Simulation summary

Ga3Mg9Sr [C2/m] / DFT (r2SCAN) / heat of formation: -0.1 eV/atom
B6LaMn2 [Immm] / DFT (r2SCAN) / average La Bader charge: 1.49 e / average Mn Bader charge: 0.80 e / average B Bader charge: -0.51 e
AsO5VZn [Pnma] / r2SCAN shifted to the HSE06 gap / refractive index extrapolated to infinite wavelength: 1.82 / electronic dielectric constant: 3.31 / n(589 nm): 1.85 / birefringence Δn at long wavelengths: 0.078 / birefringence (λ = 589 nm): 0.086 / Abbe number Vd: 34
szaibelyite (B2H2Mg2O6) / r2SCAN shifted to the HSE06 gap / real part of the refractive index at 589 nm with the electric field 3° off the a axis: 1.57 / refractive index nb at 589 nm: 1.63 / refractive index at 589 nm for light polarized nearly perpendicular to the ab plane: 1.64 [measured: refractive index = 1.649 (szaibelyite, at 589 nm, single value)]
Sr2CuNpO6 [C2/m] / DFT (r2SCAN) / electron effective mass m*: 5.40 m_e
V4CoPt5 [Pmmm] / DFT (r2SCAN) / N(EF): 0.68 per eV per atom
CaPtAu2Ga4 [R-3m] / DFT (r2SCAN) / imaginary dielectric function ε2 (interband only) at 3 eV: 9.0 / imaginary dielectric function ε2 (interband only) at 5 eV: 7.3
ordered Cd0.8Zn0.2Se [R3m] / r2SCAN+rVV10 / per-atom electron population of the occupied Cd(4d) states: 10 / centre of gravity of the occupied Cd 4d states with respect to the top of the valence band: -7.91 eV / per-atom electron population of the occupied Zn(3d) states: 10 / centre of gravity of the occupied Zn 3d states with respect to the top of the valence band: -6.40 eV / per-atom electron population of the occupied Se(4p) states: 5.2 / centre of gravity of the occupied Se 4p states with respect to the top of the valence band: -2.14 eV